Simulation summary

hydroxylated monoclinic HfO2(-111), with 2.3 terminal OH and 2.3 bridging OH per nm², band of the C-C stretch of CH3 bonded to C (2 modes per cell) at the reacting site after the step O-H* + GaEt3 → O-GaEt2* + C2H6, 1.3 nm² cell by r2SCAN+rVV10 (remark: not checked against measurements; the product may have lower forms) -> out-of-plane IR intensity per cell 0.2 km/mol
α-cristobalite SiO2(101) with 4.9 single silanols per nm², band of the bend of OH bonded to Hf and Si (mixed with the Si-O stretch of OH bonded to Si; bend of OH bonded to Si; the higher in wavenumber of 2 such; 2 modes per cell) at the reacting site before the step Hf-O-H* + InMe3 → Hf-O-InMe2* + CH4 (earlier: HfCl4 binds at O-H and loses Cl as HCl, then H2O replaces the grafted group's Cl with OH, releasing HCl (three times)), 1.6 nm² cell by GGA-PBEsol (remark: not checked against measurements) -> out-of-plane IR intensity per cell 230 km/mol
β-Si3N4(0001) functionalized with NH2 at 6.0/nm² and NH at 6.0/nm², band of the rock of NH2 bonded to Si (one mode per cell) at the reacting site after the step N-HfCl2(NH2)* + NH3 → N-HfCl(NH2)2* + HCl (earlier: HfCl4 binds at N-H and loses Cl as HCl, then NH3 replaces the grafted group's Cl with NH2, releasing HCl), 1.5 nm² cell by GGA-PBEsol (remark: not checked against measurements; the product may have lower forms; less sure, as it couples to atoms that were held; rough, from few k-points) -> IR band intensity per simulation cell (sum over both field directions parallel to the surface) 66 km/mol